DFT (LDA) gives Cr1 Ga1 Mn2 (space group #225) (remark: doubtful) a DOS within ~0.2 eV of E_F of 1.060 states/eV per atom, an average electron speed at the Fermi level of 2.455 10⁵ m/s, a spin polarization near E_F of -40.11 % and a max. atomic spin moment m_s of 3.181 Bohr magnetons.
DFT (r2SCAN) predicts that Cu2 Ta1 Ti1 (space group #47) (cell parameters taken from TiTaAl2) has a DOS within ~0.2 eV of E_F of 1.056 states/eV per atom and an average electron speed at the Fermi level of 3.801 10⁵ m/s.
DFT-PBEsol gives RuNiCu (space group P4mm) (on the lattice of CoNiCu) a DOS within ~0.2 eV of E_F of 1.063 states/eV per atom.
DFT-PBEsol predicts that Hf4GaSi (space group I422) has a DOS within ~0.2 eV of E_F of 0.715 states/eV per atom, a Hill-averaged shear modulus G_H of 87.50 GPa, a polycrystalline Young's modulus (Hill) of 216.4 GPa, a C11 of 226.8 GPa, a C12 of 90.88 GPa and a C13 of 84.58 GPa.